Simulation summary

With DFT-r2SCAN, we obtain for Na2TlBiI4Br2 in P1 a mean interatomic distance between bromine and its 4 nearest neighbouring atoms of 3.124 angstrom.

With DFT-r2SCAN, we obtain for Li2Ca2Br5Cl in P1 a mean interatomic distance between bromine and its 4 nearest neighbouring atoms of 2.845 angstrom.

With DFT-r2SCAN, we obtain for Na<sub>2</sub>TlBiIBr<sub>5</sub> in P1 a mean interatomic distance between bromine and its 4 nearest neighbouring atoms of 3.064 angstrom.